At the vdW-DF-cx level, the (100) face of Li3ClI2 [No. 44] (8.6 Å slab) shows a CBM depth below vacuum of 2.17 eV.

According to HSE06 hybrid DFT, the (100) face of copper tin telluride Cu2SnTe3 [No. 44] (4.3 Å slab) has a CBM depth below vacuum of 4.06 eV.

According to r2SCAN meta-GGA, the (010) face of In5PAsSb3 [No. 44] (6.7 Å slab) has a CBM depth below vacuum of 4.42 eV.

According to N12, the (100) face of SrBa2B2O6 [No. 12] (8.5 Å slab) has a CBM depth below vacuum of 1.28 eV.

At the HSE06 hybrid DFT level, the (110) face of ordered Rb0.5K0.5Cl [No. 225] (8.1 Å slab) shows a CBM depth below vacuum of 1.04 eV.

At the GGA-PBEsol level, the (010) face of Ga2InAsSb2 [No. 8] (4.3 Å slab) shows a CBM depth below vacuum of 3.84 eV.

At the DFT-LDA level, the (001) face of ordered Ga0.5Al0.5P [No. 11] (19.3 Å slab) shows a CBM depth below vacuum of 4.20 eV.

According to GGA-PBEsol, the (110) face of ordered In0.5Ga0.5As [No. 122] (6.2 Å slab) has a CBM depth below vacuum of 4.65 eV.

At the rSCAN level, the (101) surface of Cs2TeCl4Br2 [I4/mmm] (12.2 Å film) shows a CBM depth below vacuum of 3.40 eV.

According to r2SCAN-L, a sheet of Zr2TiS6 [C2/m] (2 layers) has a CBM depth below vacuum of 5.55 eV.

According to HSE06 hybrid DFT, N substituting for O (next to 2 Ge and 1 Pd) in a sheet of Pd2GeO6 (1 in 30) (remark: doubtful) has a CBM depth below vacuum of 6.10 eV.

At the HSE12 level, the (101) face of copper aluminum selenide CuAlSe2 [No. 84] (16.7 Å slab) shows a CBM depth below vacuum of 3.20 eV.

At the r2SCAN+rVV10 level, the (11-20) face of francium lutetium selenide FrLuSe2 [No. 166] (4.1 Å slab) shows a CBM depth below vacuum of 2.15 eV.

At the r2SCAN meta-GGA level, a two-dimensional crystal of UO2F2 [No. 166] (thickness of 3 layers) shows a CBM depth below vacuum of 6.40 eV.

According to PBEsol+D3, the (100) surface of SrAu2SiSe4 [I222] (9.8 Å film) has a CBM depth below vacuum of 3.41 eV.

According to r2SCAN meta-GGA, the (100) face of ordered Ga0.5Al0.5N [No. 29] (8.2 Å slab) has a CBM depth below vacuum of 3.31 eV.

According to HSE12s, a two-dimensional crystal of LaFAt2 [No. 160] (thickness of 4 layers) (remark: doubtful: the result may have an error that comes from the set-up or the analysis) has a CBM depth below vacuum of 3.28 eV.

According to HSE12, Bi substituting for Pt in a sheet of hafnium tin platinum sulfide HfSnPtS6 (on 1 of 4 sublattice sites) has a CBM depth below vacuum of 6.46 eV.

At the HSE06 hybrid DFT level, the (110) face of cesium lutetium silver fluoride Cs2LuAgF6 [No. 225] (9.7 Å slab) shows a CBM depth below vacuum of 2.79 eV.

At the DFT-LDA level, the (100) face of rubidium silver chloride RbAg2Cl3 [No. 71] (8.5 Å slab) shows a CBM depth below vacuum of 4.03 eV.

According to SCAN+rVV10, the (100) face of yttrium indium gallium nitride YInGaN3 [No. 4] (10.6 Å slab) has a CBM depth below vacuum of 4.39 eV.

According to HSE06+D3(BJ), a two-dimensional crystal of zirconium titanium selenide ZrTi2Se6 [No. 12] (1-layer) has a CBM depth below vacuum of 5.16 eV.

At the GGA-PBEsol level, the (010) face of AlGaAsSb [No. 26] (14.4 Å slab) shows a CBM depth below vacuum of 4.33 eV.

At the r2SCAN+rVV10 level, the (010) surface of CoPS [P21/c] (10.7 Å film) shows a CBM depth below vacuum of 4.89 eV.

According to sX-LDA, the (010) surface of Cd2HgTe3 [Pmn21] (13.8 Å film) has a CBM depth below vacuum of 4.29 eV.

In the lab, SiO2 (amorphous) shows an electron affinity of 0.9 eV (298 K). According to v2-sregTM, the (101) face of α-cristobalite SiO2 [No. 92] (12.3 Å slab) has a CBM depth below vacuum of 2.68 eV.

According to DFT-LDA, the (110) surface of CaPtAs [Pmc21] (3.9 Å film) has a CBM depth below vacuum of 2.60 eV.

According to r2SCAN meta-GGA, the (001) surface of CaMgS2 [Cmcm] (16.4 Å film) has a CBM depth below vacuum of 1.66 eV.

According to r2SCAN meta-GGA, the (100) surface of FrCuO2 [Cmcm] (5.5 Å film) has a CBM depth below vacuum of 1.72 eV.

At the GGA-PBEsol level, the (010) face of strontium silver zirconium sulfide Sr2Ag2ZrS5 [No. 12] (3.9 Å slab) shows a CBM depth below vacuum of 3.14 eV.

According to GGA-PBEsol, the (100) face of AcOCl [No. 129] (10.5 Å slab) has a CBM depth below vacuum of 1.39 eV.

At the r2SCAN meta-GGA level, the (10-10) face of calcium gold antimonide CaAuSb [No. 186] (16.1 Å slab) shows a CBM depth below vacuum of 3.85 eV.